DFT results

formula, functional, shortest nearest-neighbor distance across the interface [Å], interface dipole Δ [eV]
Pt(100) [Fm-3m]/WO3(001) [P4/nmm] stack, r2SCAN+rVV10, 2.01, -0.824